When Zn5Pt2Ba5 (space group C2/m, no. 12) is calculated with DFT-r2SCAN, the Fermi-level DOS including spin-orbit effects is 0.67 per eV per atom.

We ran DFT-r2SCAN on PbLi3 (space group Fm-3m, no. 225) and found that its Fermi-level DOS including spin-orbit effects is 0.28 per eV per atom.

We ran r²SCAN+rVV10 on Bi5Ba8As (space group I-4, no. 82) and found that its Fermi-level DOS including spin-orbit effects is 0.53 per eV per atom.

When CdHg4Se5 (space group P3m1, no. 156) is calculated with r²SCAN+rVV10, the Fermi-level DOS including spin-orbit effects is 0.00 per eV per atom.